Computed values

According to r2SCAN meta-GGA, MgSnAs2O8 in C2/m, monoclinic (remark: doubtful) has a directionally averaged hole effective mass (harmonic mean) of 1.988 m_0.
According to r2SCAN meta-GGA, YZrNO2 in I2_12_12_1, orthorhombic (under an applied pressure of 8 GPa) has a directionally averaged hole effective mass (harmonic mean) of 1.069 m_0.
At the mBJ level, Li2HgSiS3Se in Cc (remark: doubtful) shows a directionally averaged hole effective mass (harmonic mean) of 0.868 m_0.
At the BLYP+D3 level, C10H12O8 in P-1, triclinic (under an applied pressure of 4.5 GPa) shows a directionally averaged hole effective mass (harmonic mean) of 3.625 m_0.
According to r2SCAN meta-GGA, CsTlIn2Cl4 in P2/m, monoclinic (remark: doubtful) has a directionally averaged hole effective mass (harmonic mean) of 1.480 m_0.
At the r2SCAN meta-GGA level, Cs2HI in P4/mbm, tetragonal (-0.5% equibiaxial strain in (001)) shows a directionally averaged hole effective mass (harmonic mean) of 3.178 m_0, an E_strain of 0.201 meV atom⁻¹ and an average in-plane normal stress (+ tensile, − compressive) of -0.114 GPa.
According to r2SCAN meta-GGA, Cd2Mg6S5Te3 in P3m1 has a directionally averaged hole effective mass (harmonic mean) of 0.384 m_0.
In the lab, KMnCl3 (α, Pnma) at ambient pressure shows an ordered moment of 4.6 μB (for Mn). At the HSE06 hybrid DFT level, cubic KMnCl3 (under an applied pressure of 4 GPa) shows a directionally averaged hole effective mass (harmonic mean) of 1.012 m_0 and a max. atomic spin moment m_s of 4.491 μB.
At the r²SCAN+D3(BJ) level, HfTiS4 in C2/m shows a directionally averaged hole effective mass (harmonic mean) of 0.648 m_0.
At the DFT (PBEsol) level, elpasolite Cs2NaYBr6 ((001)-plane biaxial strain: +1.6%, cell clamped out of plane) (remark: doubtful) shows a directionally averaged hole effective mass (harmonic mean) of 1.381 m_0.
At the rVV10 level, CO2 in Pbcn, orthorhombic (remark: doubtful) shows a directionally averaged hole effective mass (harmonic mean) of 2.890 m_0.
According to DFT (PBEsol), Sr2ZrTiO6 in P2_1/c, monoclinic (remark: doubtful) has a directionally averaged hole effective mass (harmonic mean) of 4.500 m_0.
According to r2SCAN meta-GGA, C2H4N2Te2 in P2_1/c, monoclinic (remark: doubtful) has a directionally averaged hole effective mass (harmonic mean) of 1.052 m_0.
At the rVV10 level, C6H9N3S2 in P2_1, monoclinic (under an applied pressure of 1 GPa) shows a directionally averaged hole effective mass (harmonic mean) of 7.062 m_0.
According to HSE06+D3(BJ), C20H12F2N4O4 in C2/c, monoclinic (+1% equibiaxial strain in (100)) (remark: doubtful) has a directionally averaged hole effective mass (harmonic mean) of 5.538 m_0.
At the mTASK level, Sb4S2Se3Te in Pm shows a directionally averaged hole effective mass (harmonic mean) of 0.315 m_0 and a median of the optical transition energies of 2.913 eV.